cubic NaLi3Cl3Br (space group Pm-3m) was studied in LDA (VWN), where its direction-averaged hole mass m_h (harmonic mean) equals 1.073 m_0.